DFT results

InSe (indium selenide) [C2/m], (100) biaxial strain, ε = +0.75%
functional: HSE06+D3
cell parameter a: 11.49 Å
b-axis lattice constant: 4.104 Å
c-axis length: 5.150 Å
density ρ: 5.618 g/cm^3
mean nearest-neighbour distance: 2.667 Å
shortest In–X distance (X in the first shell): 2.667 Å
measured: unstrained InSe (phase not stated): density 5.55 g/cm³